First-principles data

- Ge3As4 in P-43m, cubic: r2SCAN meta-GGA G-modulus 35.6 GPa, Young's modulus 88.0 GPa, ν 0.23, calculated density 5.27 g/cm3, bulk modulus of elasticity 55.3 GPa, A^U 0.27
- Pt6GaAl in P4/mmm: r2SCAN meta-GGA G-modulus 91.6 GPa, Young's modulus 244 GPa, ν 0.33, calculated density 17.8 g/cm3, bulk modulus of elasticity 244 GPa, A^U 0.22
- Cr3Fe in Pm-3n: r2SCAN meta-GGA G-modulus 108 GPa, Young's modulus 239 GPa, ν 0.11, calculated density 7.29 g/cm3, bulk modulus of elasticity 102 GPa, A^U 0.26
- potassium tetracyanopalladate in P2_1/c, monoclinic: r2SCAN meta-GGA G-modulus 4.6 GPa, Young's modulus 12.4 GPa, ν 0.36, calculated density 2.15 g/cm3, bulk modulus of elasticity 12.3 GPa, A^U 1.5